Simulation summary

Compound & Space group & Case & Functional & Remark & ²⁹Si isotropic hyperfine coupling constant [MHz] & Anisotropic ²⁹Si hyperfine constant b (A∥ = a + 2b) [MHz] \\
\hline
diamond cubic Si & Fd-3m & Co on Si's site, charge -2, spin 3/2, about Td symmetry, nucleus: Si with 4 Si at 2.35 to 2.36 Å, 7.71 Å from the atom with the most spin, mean of 12 alike & DD-PBE0 on HSE06 geometries & sensitive to the k-mesh; the isotropic part lacks core polarization & -1.82 & -0.32 \\
4H-silicon carbide & P6_3mc, No. 186 & (O_C–V_Si) defect complex, 4H polytype, charge -1, spin 1/2, on the hexagonal site of C and the quasi-cubic site of Si, about C1 symmetry, nucleus: Si with 4 C at 1.83 to 1.91 Å, 1.83 Å from the atom with the most spin & DD-PBE0 on HSE06 geometries & the isotropic part lacks core polarization & 28.3 & 0.48 \\